Computed values

Co2NiSi6 (P-3m1, No. 164) was studied in BLYP, where its density of states within about 0.2 eV of the Fermi level equals 0.226 states/eV per atom.
Within PBEsol, Al2CuRu(110) (P4/mmm, No. 123) (6.4-Å-thick slab) is found to have a density of states within about 0.2 eV of the Fermi level of 0.442 states/eV per atom.
Within PBE, Al2CoNi(100) (Pmma, No. 51) (8.1-Å-thick slab) is found to have a density of states within about 0.2 eV of the Fermi level of 0.470 states/eV per atom.
Within PBEsol, B4ReV (P-6m2, No. 187) is found to have a density of states within about 0.2 eV of the Fermi level of 0.281 states/eV per atom, a shear modulus (Hill average) of 222.0 GPa, a Young's modulus (Hill average) of 534.5 GPa, an elastic constant C11 of 516.3 GPa, an elastic constant C12 of 226.9 GPa and an elastic constant C13 of 93.26 GPa.
Within r2SCAN+rVV10, a nanosheet of MoS4Zr (Pmma, No. 51) (2 monolayers) is found to have a density of states within about 0.2 eV of the Fermi level of 0.493 states/eV per atom.
Within PBEsol, ZnAl2 (Immm) is found to have a density of states within about 0.2 eV of the Fermi level of 0.373 states/eV per atom.
MoN2Ti(11-20) (P-6m2, No. 187) (8.6-Å-thick slab) was studied in PBE, where its density of states within about 0.2 eV of the Fermi level equals 0.541 states/eV per atom.
MnP-type platinum silicide(010) (9.0-Å-thick slab) was studied in r2SCAN+rVV10 (remark: doubtful), where its density of states within about 0.2 eV of the Fermi level equals 0.333 states/eV per atom.
TiNiGeV (Pmn21) was studied in PBEsol, where its density of states within about 0.2 eV of the Fermi level equals 1.048 states/eV per atom.
Al2Ru4TaTi(11-20) (R-3m, No. 166) (8.6-Å-thick slab) was studied in r2SCAN, where its density of states within about 0.2 eV of the Fermi level equals 0.451 states/eV per atom.
Within r2SCAN, Cu2PdSn (P2_1/m, No. 11) is found to have a density of states within about 0.2 eV of the Fermi level of 0.340 states/eV per atom.
Within PBE, AlCuH4 (Cmmm, No. 65) is found to have a density of states within about 0.2 eV of the Fermi level of 0.019 states/eV per atom.
A (110)-oriented film of ScS (scandium monosulfide) (around 9 angstroms thick, outermost scandium swapped out for lead) was studied in PBEsol, where its density of states within about 0.2 eV of the Fermi level equals 0.399 states/eV per atom.
Within PBE, CuSn4(110) (Ccce, No. 68) (8.5-Å-thick slab) (remark: doubtful) is found to have a density of states within about 0.2 eV of the Fermi level of 0.430 states/eV per atom.
η-MgZn2(10-10) (P6_3/mmc, No. 194) (4.5-Å-thick slab) was studied in LDA, where its density of states within about 0.2 eV of the Fermi level equals 0.294 states/eV per atom.
Within PBE, the (11-20) surface of Ga2AuBi3 (P6/mmm) (8.2 Å film) (remark: doubtful) is found to have a density of states within about 0.2 eV of the Fermi level of 0.400 states/eV per atom.